Computed values

formula & symmetry & system & theory & remark & principal ²⁷Al hyperfine coupling of smallest magnitude [MHz] & principal ²⁷Al hyperfine coupling of second-largest magnitude [MHz] & principal ²⁷Al hyperfine coupling of largest magnitude [MHz] \\
\hline
alpha-Al2O3 & R-3c & Zr on Al's site next to interstitial H, charge -2, spin 1, about C3 symmetry, nucleus: Al with 6 O at 1.81 to 1.99 Å, 3.64 Å from the atom with the most spin, mean of 3 alike & hybrid DFT (HSE06) & the isotropic part lacks core polarization & 9.74 & 9.89 & 11.5 \\
wurtzite aluminum nitride & - & substitutional W on the Al site, charge 0, spin 3/2, about Cs symmetry, nucleus: Al with 4 N at 1.86 to 1.90 Å, 3.31 Å from the atom with the most spin, mean of 2 alike & hybrid DFT (HSE06) & the ground state is unsure; the isotropic part lacks core polarization & 5.87 & 6.42 & 7.59 \\